We ran rev-vdW-DF2 on Mo(CH2CHCHCH2)3* → Mo(CH2CHCHCH2)2(CH2CHCCH2)* + H* on Mo(110) precovered with 1.7 CH2CHCHCH2/nm² (1.75 nm² cell) (remark: this method missed its lab check on clean surfaces' barriers; any barrier to entering the layer is left out) and found that its transition-state energy relative to the gas-phase reactant is -3.15 eV.